Calculated properties

PBEsol predicts that Fe₇Pt (No. 65) (using the Fe₇Ni cell parameters) has an average distance from each atom to its closest neighbor of 2.369 angstrom and an average nearest-neighbor distance at the 8-coordinate Pt site of 2.493 angstrom.

r2SCAN gives B2AsSb (R3m) (on the lattice of B2PSb) an average distance from each atom to its closest neighbor of 2.084 angstrom and an average nearest-neighbor distance at the 4-coordinate As site of 2.085 angstrom.